La3CoBi [Pnma] by r2SCAN+rVV10 -> closest La–Co contact distance 2.31 Å, closest La–Bi contact distance 3.39 Å
Ba2CuHgO4 [P4/mmm] by r2SCAN+U -> closest Cu–O contact distance 1.95 Å, closest Hg–O contact distance 1.97 Å, closest Ba–O contact distance 2.71 Å
V2WMo [F-43m] by r2SCAN meta-GGA -> closest V–Mo contact distance 2.66 Å, distance between nearest vanadium atoms 2.66 Å, closest V–W contact distance 2.66 Å
VCo7 [Fm-3m] by r2SCAN meta-GGA -> distance between nearest cobalt atoms 2.50 Å, closest V–Co contact distance 2.50 Å
Ca2CmO4 [Pbam] by r2SCAN meta-GGA -> minimum Cm–O interatomic distance 2.12 Å, closest Ca–O contact distance 2.27 Å
Rb2PaCl4F2 [C2/m] by r2SCAN+rVV10 -> closest Pa–F contact distance 2.11 Å, closest Pa–Cl contact distance 2.69 Å, closest Rb–F contact distance 2.82 Å
Hf11N12 [P-1] by r2SCAN meta-GGA -> closest Hf–N contact distance 2.18 Å
Li3RaP2 [C2/m] by r2SCAN meta-GGA -> distance between nearest phosphorus atoms 2.28 Å, closest Li–P contact distance 2.53 Å, distance between nearest lithium atoms 2.62 Å, closest Ra–P contact distance 3.28 Å
La12Zn5Sn [Immm] by r2SCAN meta-GGA -> distance between nearest zinc atoms 2.58 Å, closest La–Zn contact distance 3.03 Å, closest La–Sn contact distance 3.42 Å
C13H10IN3O7 [P-1] by r2SCAN+rVV10 -> closest H–N contact distance 1.02 Å, closest H–O contact distance 1.05 Å, closest C–H contact distance 1.08 Å, closest O–N contact distance 1.23 Å, closest C–O contact distance 1.24 Å, distance between nearest carbon atoms 1.38 Å
Rh6Zn5Sn [Cmmm] by r2SCAN meta-GGA -> closest Rh–Zn contact distance 2.57 Å, closest Rh–Sn contact distance 2.64 Å
Ti5In3 [Fmmm] by r2SCAN meta-GGA -> distance between nearest titanium atoms 2.86 Å, closest Ti–In contact distance 2.89 Å
Ta2WCr [Fm-3m] by r2SCAN meta-GGA -> closest Ta–Cr contact distance 2.75 Å, closest Ta–W contact distance 2.75 Å
MnGaIBr4 [P-1] by r2SCAN+U+rVV10 -> closest Ga–Br contact distance 2.34 Å, closest Mn–Br contact distance 2.72 Å, closest Mn–I contact distance 2.76 Å
Eu2Tl3In [P3m1] by r2SCAN meta-GGA -> closest Tl–In contact distance 3.00 Å, distance between nearest thallium atoms 3.03 Å, closest Eu–Tl contact distance 3.31 Å
Sr5Sb3O [I4/mcm] by r2SCAN+rVV10 -> closest Sr–O contact distance 2.36 Å, closest Sr–Sb contact distance 3.34 Å
CrSbSe2 [R-3m] by r2SCAN meta-GGA -> closest Cr–Se contact distance 2.51 Å, closest Sb–Se contact distance 2.83 Å
Ba4Sr3Ca2 [C2/m] by r2SCAN meta-GGA -> closest Ba–Ca contact distance 4.18 Å, closest Sr–Ca contact distance 4.19 Å, distance between nearest strontium atoms 4.24 Å, closest Ba–Sr contact distance 4.31 Å
U2Fe3Si5 [Ibam] by r2SCAN meta-GGA -> closest Fe–Si contact distance 2.33 Å, closest U–Si contact distance 2.89 Å
Ti2CoPt2CuZn2 [P-4m2] by r2SCAN meta-GGA -> closest Ti–Co contact distance 2.61 Å, closest Ti–Pt contact distance 2.61 Å, closest Cu–Zn contact distance 2.63 Å, closest Pt–Zn contact distance 2.63 Å
ZnPuCl6 [P-31m] by r2SCAN+rVV10 -> closest Zn–Cl contact distance 2.46 Å, closest Pu–Cl contact distance 2.61 Å
LaPtGe [I41md] by r2SCAN meta-GGA -> closest Pt–Ge contact distance 2.49 Å, closest La–Ge contact distance 3.27 Å
Rb2SmTbO4 [P2/m] by r2SCAN meta-GGA -> closest Tb–O contact distance 2.33 Å, closest Sm–O contact distance 2.37 Å, closest Rb–O contact distance 2.92 Å
Hg3OsF6 [C2/m] by r2SCAN+rVV10 -> closest Os–F contact distance 1.89 Å, distance between nearest mercury atoms 2.88 Å
K3Na3CaI8 [R-3m] by r2SCAN+rVV10 -> closest Ca–I contact distance 3.16 Å, closest Na–I contact distance 3.22 Å, closest K–I contact distance 3.46 Å
LaYRhAg [F-43m] by r2SCAN meta-GGA -> closest La–Ag contact distance 3.12 Å, closest La–Rh contact distance 3.12 Å, closest Y–Rh contact distance 3.12 Å
Y3Pt2In3 [P-62m] by r2SCAN meta-GGA -> closest Y–Pt contact distance 2.94 Å, closest Pt–In contact distance 3.02 Å
Rb2CoI5 [I4mm] by r2SCAN+U+rVV10 -> closest Co–I contact distance 2.68 Å, closest Rb–I contact distance 3.81 Å
Ca2RuSn2 [C2/m] by r2SCAN meta-GGA -> closest Ru–Sn contact distance 2.61 Å, closest Ca–Sn contact distance 3.14 Å, closest Ca–Ru contact distance 3.22 Å
C13H8N4O [P-1] by r2SCAN+rVV10 -> closest H–N contact distance 1.01 Å, closest C–H contact distance 1.08 Å, closest C–N contact distance 1.15 Å, closest C–O contact distance 1.35 Å, distance between nearest carbon atoms 1.38 Å
LaPdGe [P-6m2] by r2SCAN meta-GGA -> closest Pd–Ge contact distance 2.58 Å, closest La–Pd contact distance 3.25 Å
Y2GeAs [Cmcm] by r2SCAN meta-GGA -> distance between nearest germanium atoms 2.78 Å, closest Y–As contact distance 2.78 Å